Computed values

Formula  Space group  System  Method  Remark  Result
the gas-phase ligand exchange ZnH(C2H5) + SiH4 → ZnH2 + SiH3CH2CH3  -  -  ωB97M-V//ωB97X-D3(BJ)  not checked against measurements  ΔH of reaction at 298 K -23.2 kJ/mol; Gibbs free energy of reaction at 100 °C and 1 bar -21.7 kJ/mol; Gibbs free energy of reaction at 200 °C and 1 bar -21.3 kJ/mol; Gibbs free energy of reaction at 300 °C and 1 bar -21.0 kJ/mol; Gibbs free energy of reaction at 400 °C and 1 bar -20.8 kJ/mol
AuAl  P2₁/m  rearranged defect that replaces one Al with Cl, cell with β = 92°  DFT (PBEsol)  not checked against measurements  E_f − E_f(Cl_Al) at the 2e Al site whose nearest neighbor is Au at 2.61 Å -0.21 eV; E_f − E_f(Cl_Al) at the 2e Al site whose nearest neighbor is Au at 2.59 Å -0.24 eV
monoclinic HfO2  P21/c  La on Hf's site next to Sn on Hf's site, charge 0, spin 1/2, about C1 symmetry, nucleus: Sn with 6 O at 2.00 to 2.13 Å, part of the defect, 2.79 Å from the atom with the most spin  PBEsol on HSE06 geometries  -  local spin population from Voronoi analysis -0.003 electrons
vacant N site near the boundary between Si₃N₄ and GaN(1-100)  -  1.6 Å into the GaN from interface 2, at a site bonded to 4 Ga  TASK  one site in one model; one charge is only metastable; a charge may be bound only by the small cell; the same calculation in HSE06 missed its lab check  thermodynamic charge transition level ε(-2/-3) referenced to the GaN valence band maximum 3.69 eV
zinc-blende GaP  F-43m  O on P's site next to interstitial H, charge 0, C3v symmetry, atom: the defect's O, with 1 H and 3 Ga as neighbours  r2SCAN meta-GGA  the cell may be too small  ω_E (stiffest axis, all other atoms clamped) 426 cm^-1; middle principal Einstein frequency of the atom with the rest of the lattice held fixed 425 cm^-1; single-atom vibrational frequency in the softest direction with all other atoms frozen 293 cm^-1
α-Al₂O₃  -  point defect Ni_Al, charge 0, spin 1/2, about C1 symmetry, nucleus: O with 3 Al at 1.88 to 2.00 Å and 1 Ni at 1.89 Å, 1.89 Å from the atom with the most spin  HSE06 hybrid DFT  -  ¹⁷O HFC principal value A_ii (lowest in magnitude) -4.39 MHz; ¹⁷O A-tensor eigenvalue of intermediate magnitude -4.72 MHz; largest-magnitude principal value of the ¹⁷O hyperfine tensor 11.7 MHz; core correction A_1c to the ¹⁷O Fermi-contact hyperfine coupling -5.78 MHz
TiB₂  P6/mmm  N bound to the B vacancy, N next to 3 B, including the vacancy's formation, N taken from NH3 with release of H2, removed B referred to the pure element  r²SCAN+rVV10 on rescaled r²SCAN geometries  not checked against measurements  solution energy without ZPE correction 3.87 eV; heat of solution with the ZPE correction calculated in r2SCAN 3.44 eV
Ta₂N  P-31m  point defect Os_Ta, rich limits set by the pure elements or spontaneous vacancies, ignoring other compounds  RPBE on r²SCAN geometries  not checked against measurements  heat of solution of bulk osmium at the Ta-rich limit 2.75 eV; heat of solution of bulk osmium at the N-rich limit 1.57 eV
Aurivillius-phase SrBi₂Ta₂O₉  Cmc2₁  point defect In_Ta  HSE06 hybrid DFT  a further charge may be stable  highest thermodynamically stable charge state 0.00 e; lowest stable charge state -2 e
single Co interstitial in amorphous SiOₓ, x = 1.5  -  mean over cells' lowest sites  PBEsol on r²SCAN geometries  not checked against measurements; the glass is a bond-switching model; this method may prefer other sites  charge-state transition level (+/0) referenced to the VBM 0.69 eV
a-In-Ga-O (cation ratio In:Ga = 1:5)  -  In atom (with a share of the trapped electrons; neighbours O at 2.11, 2.12 and 2.13 Å; nearest metal Ga at 2.62 Å; 5.15 Å from the defect) at an O vacancy holding one H (charge -1; as H on metal; the missing O was bonded to 3 Ga; nearest metals Ga at 1.8 Å, Ga at 1.8 Å, Ga at 2.6 Å, Ga at 3.4 Å and Ga at 3.5 Å)  r2SCAN meta-GGA  such values missed their lab check, which had only other elements; a learned potential made the glass; metals trap two of the electrons, and in HSE06 such forms are almost never as stable as charge +1; includes a lasting rearrangement of the glass  nuclear quadrupole interaction constant C_Q(¹¹⁵In) -281 MHz; asymmetry η_Q of the quadrupole coupling tensor 0.40
a-Ga-Zn-O (cation ratio Ga:Zn = 2:1)  -  Ga atom (bonded to 4 O; 3.22 Å from the defect) at an O vacancy holding two H (charge 0; as two H on metals; the missing O was bonded to 3 Ga; nearest metals Ga at 1.8 Å, Ga at 2.1 Å, Ga at 2.2 Å, Zn at 3.4 Å and Ga at 3.5 Å)  r2SCAN meta-GGA  not checked against measurements; a learned potential made the glass; with the core hole its sign may differ  initial-state Ga 1s core-level binding energy shift relative to the Ga average in the defect-free film -0.06 eV; Ga 1s binding energy shift without final-state effects, relative to the same atom in the absence of the defect -0.02 eV
InAs  F-43m  under a constant hydrostatic pressure of 4 GPa, in tension along [111], other stresses relaxed, stress and strain counted from the hydrostatic state  r2SCAN meta-GGA  -  frequency of the softest non-translational phonon mode in a small supercell under 17.5% tensile strain (negative values denote imaginary modes) 1.26 THz
perovskite CaTiO3 with 1 W for Ti and 1 Ca vacancy in 8 formula units  -  lowest arrangement found, stress-free, space group P1, pseudocubic axes a ≤ b ≤ c  r²SCAN+rVV10  not checked against measurements; the perovskite cell's tilts and polarity may come from its cation order; includes local shifts around the defects  average Ti polar off-centering along a 0.039 Å; mean polar off-centring of titanium along the b axis 0.031 Å; polar displacement parallel to c averaged over titanium sites 0.060 Å
Co  Fm-3m  open [11-2] step on the (111) surface, unreconstructed, one layer high, from the vicinal (354) surface with terraces 9.8 Å wide  DFT (PBEsol)  such dipoles came out smaller than the few measured ones  dipole moment per step-edge period μ_step (positive for a work function decrease) 0.464 D
Au(111) (clean surface)  -  ordered monolayer of the carboxylic acid C13H23F3O2 (R-COOH → RCOO* + ½ H2, R = 12,12,12-trifluorododecyl), 4.58 molecules per nm², 1 per cell  r²SCAN+rVV10 on rev-vdW-DF2 geometries  this kind of calculation missed its lab check; such changes were mostly too negative; without the herringbone reconstruction  WF shift vs. uncoated substrate 0.77 eV
N diffusion into the Rh(100) surface  -  the most weakly bound atom of an adsorbed layer of 10.4 N atoms/nm² (6 per cell), with the others left on the surface, from its most stable site up to 2.15 Å deep to that 2.15 to 4.3 Å deep  BEEF-vdW + harmonic transition-state theory on rescaled rev-vdW-DF2 geometries and vibrations  not checked against measurements; a whole plane shifted sideways, so it may depend on the slab's size; metastable, as a structure with one of the layer's atoms under the surface lies lower  common logarithm of the first-order rate constant (s⁻¹) at 200 °C 4.9; common logarithm of the first-order rate constant (s⁻¹) at 300 °C 6.4; common logarithm of the first-order rate constant (s⁻¹) at 400 °C 7.4
BiSbTe₃  P2/m  point defect Si_Bi, an ordered alloy  r²SCAN+rVV10 with HSE06 band edges  a charge may not be stable; a further charge may be stable; this method missed its lab check  highest thermodynamically stable charge state 1 e; lowest stable charge state -1 e
hydroxylated monoclinic ZrO2(-111), with 4.5 bridging OH per nm²  -  C atom (bonded to H, 2 C and Ru; one of 4 alike) of intact adsorbed tricarbonyl(1,3-cyclohexadiene)ruthenium, coverage 0.75 per nm²  r²SCAN on r²SCAN+rVV10 geometries  -  Bader charge on C in the ground state -0.12 e; Q_Bader of C (final state, incl. core-hole charge) -1.16 e; gain in QTAIM electron population of the adsorbate due to the core hole (exaggerates the charge transfer) 0.08; range of initial-state C 1s core-level shifts among like atoms (max − min) 0.42 eV
isolated Na atom on suspended defect-free single-layer 2H-WSe₂, strained 2% biaxially in tension  -  -  rev-vdW-DF2 on r²SCAN+rVV10 geometries  not checked against measurements  penetration barrier through the sheet from the landing site 5.02 eV
non-crystalline Ta₂O₅ carrying 4.7 OH per nm² of surface  -  surface O atom (bonded to Ta, and to Ta of the adsorbate; 0.4 Å below the adsorbate-free surface's top heavy atom) beside the adsorbed product of the step O-Ta(NtBu)(NEt2)2* + H2O → O-Ta(NtBu)(NEt2)(OH)* + HNEt2 (earlier: Ta(NtBu)(NEt2)3 binds at O-H and loses NEt2 as HNEt2), coverage 0.79 per nm²  HSE06 ΔSCF on r²SCAN+rVV10 geometries  its lab check passed, but had no case like this; one small patch, and a learned potential made the glass; the surface is metastable, as it has a lower form; the product may have lower forms  E_B(O 1s) (adsorbate-free surface E_vac = 0, calibrated to one experimental line) 536.06 eV; ΔE_B(O 1s) relative to the substrate line 0.75 eV
W  Pm-3n  B trapped at a vacancy, the lowest of the inequivalent W sites, B next to 8 W  r²SCAN+rVV10 on rescaled r²SCAN geometries  not checked against measurements  E_b of interstitial B to the vacancy (no ZPE, E_b > 0 for attraction) 3.29 eV; energy released when the vacancy captures an interstitial B atom (positive if exothermic, with r²SCAN zero-point correction) 3.35 eV
cubic BN  -  point defect Mn_B, charge +2, spin 1, about Td symmetry, nucleus: B with 4 N at 1.55 to 1.57 Å, 4.44 Å from the atom with the most spin, mean of 12 alike  DD-PBE0 on HSE06 geometries  -  isotropic hyperfine parameter a for ¹¹B 0.32 MHz; axial part b of the boron-11 hyperfine tensor (where A∥ = a + 2b) 0.29 MHz; boron-11 quadrupole coupling constant (QCC) -0.22 MHz; local spin population from Voronoi analysis 0.001 electrons
O vacancy near the interface of SiO₂ on Si-strained Si₀.₅Ge₀.₅(001)  -  5.7 Å into the amorphous SiO2 from interface 1, total charge 0, reaction: Si-Si + a free H atom → Si• + H-Si, or a bridge of H  RPBE + transition-state theory with a kT/h prefactor  one path at one site in one model; not checked against measurements  base-10 logarithm of the reverse rate constant (s⁻¹) including zero-point energy at 125 °C 2.0; base-10 logarithm of the reverse rate constant (s⁻¹) including zero-point energy at 400 °C 6.7